{"formula": "tetragonal Ba₂GeO₄", "sg": "I4/mmm, No. 139", "case": "same cell size and shape as Ba₂SnO₄", "xc": "mTASK", "calculated min. direct gap [eV]": 4.180}
{"formula": "CdCN2", "sg": "R-3m", "case": "+1.5% uniaxial strain along [11-20], other dimensions held", "xc": "r²SCAN+rVV10", "calculated min. direct gap [eV]": 2.688}
{"formula": "trigonal CaBa₂Se₃", "sg": "P3̄m1, No. 164", "case": "same cell size and shape as Ba₂CaTe₃", "xc": "hybrid DFT (HSE06)", "calculated min. direct gap [eV]": 3.041}
{"formula": "MgCdZnS3", "sg": "P1", "xc": "optB86b-vdW+U", "calculated min. direct gap [eV]": 2.256}